First-principles data

Calculations on H(i)-H(i) in MgO (charge +1, spin 1/2, about D2h symmetry, nucleus: Mg with 2 H at 1.91 Å and 4 O at 1.95 to 2.07 Å, 2.51 Å from the atom with the most spin, mean of 2 alike) with r2SCAN on HSE06 geometries (remark: this charge is never the stable one) yield a ²⁵Mg NQCC of 3.56 MHz and a net unpaired spin inside the atomic Voronoi polyhedron of 0.021 electrons.
Calculations on B(Si)-Mg(Si) in low quartz (SiO2) (charge 0, spin 1/2, about C1 symmetry, nucleus: Mg with 4 O at 1.82 to 2.25 Å, part of the defect, 2.12 Å from the atom with the most spin) with DD-PBE0 on HSE06 geometries yield a ²⁵Mg NQCC of -25.3 MHz and a net unpaired spin inside the atomic Voronoi polyhedron of -0.003 electrons.